an N vacancy near the interface of SiO2 on the polar faces of Al0.25Ga0.75N, 3.2 Å into the Al0.25Ga0.75N from interface 2, the N face, (000-1), of Al0.25Ga0.75N against SiO2, at a site bonded to 2 Al + 2 Ga by TASK (remark: one site in one model; includes a wider rearrangement of the stack; not converged with the cell's size; the same calculation in HSE06 missed its lab check) -> E_t − E_v (+2/+1), Al0.25Ga0.75N 0.85 eV, E_t − E_v (+1/0), Al0.25Ga0.75N 3.28 eV, E_t − E_v (0/-1), Al0.25Ga0.75N 3.26 eV
amorphous In-Ga oxide (In:Ga = 2:1), Ga atom (neighbours O at 1.81, 1.82 and 1.89 Å; H at 1.65 Å; nearest metal In at 3.30 Å; 1.65 Å from the defect) at an O vacancy holding two H (charge 0; as two H on metals; the missing O was bonded to 2 In and 1 Ga; nearest metals Ga at 1.9 Å, In at 2.0 Å, In at 2.1 Å, In at 3.4 Å and In at 3.8 Å) by LAK ΔSCF on r2SCAN geometries (remark: not checked against measurements; a learned potential made the glass; the structure isn't a minimum in HSE06; includes a lasting rearrangement of the glass) -> ΔE_B(Ga 2p) with respect to the pristine-film Ga average -0.23 eV